We ran RPBE on rescaled rev-vdW-DF2 geometries on C in place of one Ni atom 1.4 Å below the Al-terminated NiAl(100) surface (C relaxes off the site) (remark: the same calculation in rev-vdW-DF2 missed its lab check on pure metals; the clean slab may be magnetic) and found that its substitution energy with C referenced to gas-phase CH4 minus 2 H2 and Ni to ferromagnetic bulk Ni is 2.33 eV. We ran BEEF-vdW on rescaled rev-vdW-DF2 geometries on C in place of one Ru atom 2.3 Å below the Ru(10-11) surface (C relaxes off the site) (remark: the same calculation in rev-vdW-DF2 missed its lab check on pure metals; metastable, as a structure with a displaced host atom lies lower) and found that its E_sub (C from CH4(g) − 2 H2(g), Ru to Ru(s)) is 4.32 eV and its E_segr from a like site at 4.4 Å depth to this site (negative if exothermic) is -0.21 eV. We ran BEEF-vdW on rescaled rev-vdW-DF2 geometries on Pt in place of one W atom 1.2 Å below the Si-terminated tetragonal WSi2(112) surface (remark: the same calculation in rev-vdW-DF2 missed its lab check on pure metals) and found that its substitution energy of Pt for W relative to bulk Pt and bulk W is 0.04 eV and its E_segr from a like site at 5.1 Å depth to this site (negative if exothermic) is -1.05 eV. When Al on Ti's site in amorphous TiSi (mean over sites) is calculated with PBEsol on r²SCAN geometries (remark: not checked against measurements; a learned potential made the glass), the E_f of the substitutional defect relative to bulk Al and bulk Ti is 1.11 eV. We ran r²SCAN+rVV10 on rescaled rev-vdW-DF2 geometries on the Al-terminated Al3Ti(110) slab with As substituted at one Al site 4.0 Å below the surface (remark: the same calculation in rev-vdW-DF2 missed its lab check on pure metals) and found that its E_form(As_Al) with respect to AsH3(g) − 3/2 H2(g) and solid Al is -1.02 eV. We ran BEEF-vdW on rescaled rev-vdW-DF2 geometries on Al in place of one Nb atom 2.2 Å below the Nb(110) surface (remark: the same calculation in rev-vdW-DF2 missed its lab check on pure metals) and found that its substitution energy of Al for Nb relative to bulk Al and bulk Nb is -0.44 eV and its E_segr from a like site at 4.6 Å depth to this site (negative if exothermic) is 0.26 eV. When Al in place of one Ti atom in the top plane of the Si/Ti-terminated C54-TiSi2(131) surface (axes chosen so that a < b < c) is calculated with RPBE on rescaled rev-vdW-DF2 geometries (remark: the same calculation in rev-vdW-DF2 missed its lab check on pure metals), the substitution energy of Al for Ti relative to bulk Al and bulk Ti is 0.88 eV and the E_segr from a like site at 4.6 Å depth to this site (negative if exothermic) is -1.70 eV. When phosphorus substituted for one silicon atom 1.4 Å beneath the silicon-terminated (011) surface of RhSi with the MnP-type structure (shortest axis b, longest axis c) is calculated with BEEF-vdW on rescaled rev-vdW-DF2 geometries (remark: the same calculation in rev-vdW-DF2 missed its lab check on pure metals), the E_form(P_Si) with respect to PH3(g) − 3/2 H2(g) and solid Si is -0.16 eV and the E_segr from a like site at 4.2 Å depth to this site (negative if exothermic) is -0.17 eV.